[r2SCAN] ordered Mo₀.₅W₀.₅Si₂ [#65]: D_calc = 8.106 g cm⁻³, ⟨dNN⟩ = 2.587 Å, unit cell dimension a = 4.534 Å, b-axis length = 7.811 Å, c lattice constant = 4.536 Å, average distance from the Si site to its 10 nearest neighbors = 2.614 Å
[r2SCAN] Ca3In2Ga [Cmmm]: D_calc = 4.308 g cm⁻³, ⟨dNN⟩ = 3.219 Å, unit cell dimension a = 5.352 Å, b-axis length = 16.06 Å, c lattice constant = 3.764 Å, average distance from the Ga site to its 14 nearest neighbors = 3.475 Å
[r2SCAN] Ti3In [Pmmn]: D_calc = 5.954 g cm⁻³, ⟨dNN⟩ = 2.835 Å, unit cell dimension a = 4.785 Å, b-axis length = 5.708 Å, c lattice constant = 5.277 Å, shortest In nearest-neighbor distance = 2.854 Å
[r2SCAN] In4N2PAs [R3m]: D_calc = 5.883 g cm⁻³, ⟨dNN⟩ = 2.285 Å, unit cell dimension a = 3.862 Å, c lattice constant = 38.89 Å, mean radius of the first coordination shell around the indium site = 2.270 Å
[HSE06] FrRb₂Ag₃Bi₂ [#166]: D_calc = 6.255 g cm⁻³, ⟨dNN⟩ = 3.240 Å, unit cell dimension a = 6.642 Å, c lattice constant = 23.67 Å, average distance from the Bi site to its 3 nearest neighbors = 2.797 Å
[r2SCAN] ordered AlP₀.₄As₀.₆ [#119]: D_calc = 3.200 g cm⁻³, ⟨dNN⟩ = 2.417 Å, unit cell dimension a = 3.958 Å, c lattice constant = 27.94 Å, average distance from the Al site to its 4 nearest neighbors = 2.422 Å
[HSE06] ordered MgAgGaSe₀.₅S₂.₅ [#1]: D_calc = 3.916 g cm⁻³, ⟨dNN⟩ = 2.354 Å, unit cell dimension a = 6.922 Å, b-axis length = 6.931 Å, c lattice constant = 7.014 Å, average distance between Se and its 4 nearest neighbours = 2.555 Å
[r2SCAN] NaRhSe₂ [#166]: D_calc = 5.808 g cm⁻³, ⟨dNN⟩ = 2.634 Å, unit cell dimension a = 3.778 Å, c lattice constant = 19.70 Å, average distance from the Na site to its 6 nearest neighbors = 2.972 Å
[r2SCAN] Mg₂Cd₅STe₆ [#160]: D_calc = 5.025 g cm⁻³, ⟨dNN⟩ = 2.747 Å, unit cell dimension a = 4.553 Å, c lattice constant = 77.78 Å, average distance from the Cd site to its 4 nearest neighbors = 2.803 Å
[r2SCAN] Ca₂N₂H [#15]: D_calc = 2.452 g cm⁻³, ⟨dNN⟩ = 1.899 Å, unit cell dimension a = 12.38 Å, b-axis length = 4.079 Å, c lattice constant = 6.151 Å, β (conventional cell) = 107.7 deg
[r2SCAN] spinel copper(II) gallate [#227]: D_calc = 6.156 g cm⁻³, ⟨dNN⟩ = 1.975 Å, unit cell dimension a = 8.321 Å, average distance from the Cu site to its 4 nearest neighbors = 1.969 Å; vs experiment: density = 6.17 g/cm³ (spinel, X-ray density), a = 8.31 Å (spinel)
[r2SCAN] Sn₇C [#215]: D_calc = 5.883 g cm⁻³, ⟨dNN⟩ = 2.507 Å, unit cell dimension a = 6.197 Å, average distance between C and its 4 nearest neighbours = 2.314 Å, average distance between Sn and its 4 nearest neighbours = 2.754 Å
[r2SCAN] Li₂GaBS₄ [#82]: D_calc = 2.654 g cm⁻³, ⟨dNN⟩ = 2.107 Å, unit cell dimension a = 5.475 Å, c lattice constant = 9.297 Å, average distance from the Ga site to its 4 nearest neighbors = 2.284 Å
[r2SCAN] silica (SiO₂) [#5]: D_calc = 2.199 g cm⁻³, ⟨dNN⟩ = 1.611 Å, unit cell dimension a = 5.070 Å, b-axis length = 8.629 Å, c lattice constant = 8.302 Å, β (conventional cell) = 92.07 deg; vs experiment: SiO2 (hexagonal): density = 2650 kg/m³ (298 K)
[HSE06] ordered Mg₀.₂₅Hg₀.₁₂₅Zn₀.₆₂₅Se [#156]: D_calc = 5.076 g cm⁻³, ⟨dNN⟩ = 2.498 Å, unit cell dimension a = 4.109 Å, c lattice constant = 27.03 Å, average distance from the Se site to its 4 nearest neighbors = 2.524 Å
[r2SCAN] Cu₃TiS₂Te₂ [#35]: D_calc = 5.090 g cm⁻³, ⟨dNN⟩ = 2.369 Å, unit cell dimension a = 7.824 Å, b-axis length = 8.101 Å, c lattice constant = 5.742 Å, average distance from the Ti site to its 2 nearest neighbors = 2.268 Å
[r2SCAN] ordered Sr₀.₅Ca₀.₅IrFeGe₂ [#21]: D_calc = 8.335 g cm⁻³, ⟨dNN⟩ = 2.606 Å, unit cell dimension a = 5.796 Å, b-axis length = 10.79 Å, c lattice constant = 5.823 Å, average distance between Ca and its 16 nearest neighbours = 3.288 Å
[HSE06] CrFeF6 [R-3] (remark: not the ground state): D_calc = 3.488 g cm⁻³, ⟨dNN⟩ = 1.911 Å, unit cell dimension a = 5.248 Å, c lattice constant = 13.28 Å, average distance between Cr and its 6 nearest neighbours = 1.909 Å, average distance between Fe and its 6 nearest neighbours = 1.929 Å
[r2SCAN] Ba₂B₂S₅ [#1]: D_calc = 2.946 g cm⁻³, ⟨dNN⟩ = 2.105 Å, unit cell dimension a = 5.926 Å, b-axis length = 6.464 Å, c lattice constant = 8.012 Å
[r2SCAN] α-MnSe [Fm-3m] (remark: not the ground state): D_calc = 5.436 g cm⁻³, ⟨dNN⟩ = 2.735 Å, unit cell dimension a = 5.470 Å, average distance from the Mn site to its 6 nearest neighbors = 2.735 Å; vs experiment: density = 5.45 g/cm³ (cubic, 298 K), a = 5.459 Å (rock salt)
[r2SCAN] CsK₂BiF₆ [#146]: D_calc = 4.174 g cm⁻³, ⟨dNN⟩ = 2.413 Å, unit cell dimension a = 6.628 Å, c lattice constant = 16.75 Å, average distance between K and its 6 nearest neighbours = 2.667 Å
[PBEsol] PbSb₂SnO₆ [#146]: D_calc = 5.913 g cm⁻³, ⟨dNN⟩ = 2.034 Å, unit cell dimension a = 6.036 Å, c lattice constant = 17.77 Å, average distance from the Sb site to its 6 nearest neighbors = 2.653 Å
[r2SCAN] NiZnAl [Pmmm]: D_calc = 5.664 g cm⁻³, ⟨dNN⟩ = 2.431 Å, unit cell dimension a = 2.603 Å, b-axis length = 4.072 Å, c lattice constant = 4.178 Å, average distance from the Al site to its 10 nearest neighbors = 2.654 Å
[HSE06] CsNa2I3 [P-3m1]: D_calc = 3.744 g cm⁻³, ⟨dNN⟩ = 3.388 Å, unit cell dimension a = 4.835 Å, c lattice constant = 12.26 Å, average distance from the Na site to its 6 nearest neighbors = 3.311 Å